DFT results

r2SCAN run on Cr3FeCo4 (Fmm2) (remark: doubtful: it includes the strain energy of another functional's geometry) finished: energy of mixing ΔE_mix (reference states: CrCo and FeCo, both in space group Pmma) = 43.35 meV atom⁻¹